With scattering in proportion to the density of states in r²SCAN with spin-orbit coupling, we obtain for SrNdON (#123) (temperature: 600, doping: 20) a Seebeck coefficient with 10²⁰ electrons per cm³ at 600 K, with scattering in proportion to the density of states of -48 μV/K and a Seebeck coefficient with 10²⁰ holes per cm³ at 600 K, with scattering in proportion to the density of states of 85 μV/K.
With scattering in proportion to the density of states in PBEsol with spin-orbit coupling, we obtain for ThOTe (#129) (temperature: 600, doping: 20) a Seebeck coefficient with 10²⁰ electrons per cm³ at 600 K, with scattering in proportion to the density of states of -72 μV/K and a Seebeck coefficient with 10²⁰ holes per cm³ at 600 K, with scattering in proportion to the density of states of 54 μV/K.